DFT results

rev-vdW-DF2 predicts that the band of the twist of NH2 bonded to two Si (mixed with the Mo-N stretch of N bonded to Mo and Si; Si-N stretch of N bonded to Mo and Si; the lower in wavenumber of 2 such; one mode per cell) at the reacting site after the step N-H* + MoF6 → N-MoF5* + HF on (0001) face of beta-Si3N4 carrying 6.0 NH2 sites and 6.0 NH sites per nm² (cell area 1.5 nm²) (remark: not checked against measurements; the product may have lower forms) has an infrared intensity (per cell, field normal to the surface) of 210 km/mol.
rev-vdW-DF2 predicts that the band of the bend of OH bonded to Hf (2 modes per cell) at the reacting site after the step Hf-O-H* + SiH3(NiPr2) → Hf-O-SiH3* + HNiPr2 (earlier: HfCl4 binds at O-H and loses Cl as HCl, then H2O replaces the grafted group's Cl with OH, releasing HCl (three times)) on low-cristobalite SiO2(101) (single-silanol coverage: 4.9 nm⁻²) (cell area 1.6 nm²) (remark: not checked against measurements; the product may have lower forms; less sure, as it couples to atoms that were held) has an infrared intensity (per cell, field normal to the surface) of 25 km/mol.
GGA-PBEsol gives the band of the bend of SiH bonded to two Cl and Ge (the higher in wavenumber of 2 such; one mode per cell) at the reacting site after the step SiH2Cl2(g) → SiHCl2* + H* (at the two atoms of one dimer (bare Si and bare Ge)) on clean Si(001)-2×1 (2.4 nm² cell) (remark: not checked against measurements; the product may have lower forms) an infrared intensity (per cell, field normal to the surface) of 1.2 km/mol.
rev-vdW-DF2 gives the band of the O-H stretch of hydrogen-bonded OH bonded to two Hf (one mode per cell) at the reacting site after the step O-H* + SiMe3Cl → O-SiMe3* + HCl on hydroxylated (-111) face of monoclinic-phase HfO2 with singly coordinated OH at 2.3 nm⁻² and bridging OH at 2.3 nm⁻² (cell area 1.3 nm²) (remark: not checked against measurements; the product may have lower forms) an infrared intensity (per cell, field normal to the surface) of 50 km/mol.
r2SCAN+rVV10 gives the band of the bend of OH bonded to two Al (mixed with the rock of CH3 bonded to Si; the 3rd highest in wavenumber of 3 such; 2 modes per cell) at the reacting site after the step O-H* + SiMe3Cl → O-SiMe3* + HCl on hydroxylated α-Al2O3(0001) with a bridging OH density of 15.3 nm⁻² (cell area 1.4 nm²) (remark: not checked against measurements; the product may have lower forms) an infrared intensity (per cell, field normal to the surface) of 5.4 km/mol.
rev-vdW-DF2 predicts that the band of the scissor of NH2 bonded to Al (4 modes per cell) at the reacting site after the step N-H* + HfCl4 → N-HfCl3* + HCl on (10-10) surface of AlN with one NH2 group bonded to each outermost aluminum and one hydrogen atom to each outermost nitrogen (cell area 0.9 nm²) (remark: not checked against measurements; the product may have lower forms) has an infrared intensity (per cell, field normal to the surface) of 32 km/mol.
r2SCAN+rVV10 gives the band of the C-H stretch of CH bonded to two C and Ru (the lower in wavenumber of 2 such; 2 modes per cell) at the reacting site after the step aniline → NHPh* + H* (aniline dissociates at a bond to H) on clean Ru(0001) (cell area 1.0 nm²) (remark: not checked against measurements; the product may have lower forms) an infrared intensity (per cell, field normal to the surface) of 0.3 km/mol.
rev-vdW-DF2 gives the band of the bend of H bonded to two Si (mixed with the bend of SiH bonded to two Ge; the higher in wavenumber of 2 such; one mode per cell) at the reacting site after the step H* + H* → H2(g) (with both atoms from the first of two neighbouring top atoms that aren't dimerised (SiH-H and SiH-H); each site atom also has an outer H) on H-covered Ge(001)-2×1, with its top layer of Si (cell area 2.6 nm²) (remark: not checked against measurements; the product may have lower forms) an infrared intensity (per cell, field normal to the surface) of 1.9 km/mol.